We ran Boltzmann equation in r²SCAN+rVV10 on MnO6TeTl2 (P-31c) (temperature: 300) (remark: without scattering by spins) and found that its isotropic average of the lattice thermal conductivity tensor at 300 K (Boltzmann transport, r2SCAN meta-GGA) is 2.94 W m⁻¹ K⁻¹, its minimum over directions of the lattice thermal conductivity κl at 300 K from r2SCAN Boltzmann transport is 0.79 W m⁻¹ K⁻¹ and its κL,max/κL,min at 300 K (r2SCAN, BTE) is 5.10.

When O6Pt2Ti (P4_2/mnm) (temperature: 300) is calculated with Boltzmann equation in r²SCAN, the isotropic average of the lattice thermal conductivity tensor at 300 K (Boltzmann transport, r2SCAN meta-GGA) is 28.07 W m⁻¹ K⁻¹, the minimum over directions of the lattice thermal conductivity κl at 300 K from r2SCAN Boltzmann transport is 25.15 W m⁻¹ K⁻¹, the κL,max/κL,min at 300 K (r2SCAN, BTE) is 1.35, the mean phonon Γ/ω at 300 K (r2SCAN BTE) is 0.80 % and the fraction of the phonon thermal conductivity carried by interband tunneling at 300 K (r2SCAN BTE) is 1.22 %.